Calculated properties

Q: What does r2SCAN+rVV10 give for a C atom (in C2H6Ga; bonded to 3 H and Ga; one of 2 alike) of reacted GaMe3 (split into C2H6Ga (on Ge) and CH3 (on Si)) on buckled-dimer Si0.5Ge0.5(100)p(2×2) surface without adsorbates (surface coverage 0.82 nm⁻²) (remark: one random arrangement of the alloy; other products may be lower)?
A: The interatomic distance between bonded C and H atoms is 1.09 angstrom, the interatomic distance between bonded C and Ga atoms is 1.96 angstrom and the vertical position with respect to the top non-H surface atom prior to adsorption is 2.7 angstrom.